First-principles data

[HSE06 hybrid DFT] Mn2AlGa (P4/mmm) (remark: doubtful): average volume per atom = 16 A^3/atom
[PET-MAD-S 1.6 (machine-learned potential)] Cd3W2N6 (I4/mmm): average volume per atom = 13 A^3/atom